pristine monoclinic ZrO2(-111), P atom (bonded to 3 H, and to Zr of the surface) of intact adsorbed PH3, coverage = 0.75/nm2; PBEsol ΔSCF on r2SCAN+rVV10 geometries (remark: its lab check passed, but had no case like this); P 2p3/2 binding energy (referenced to the vacuum level of the adsorbate-free surface, calibrated to one measured line) 136.45 eV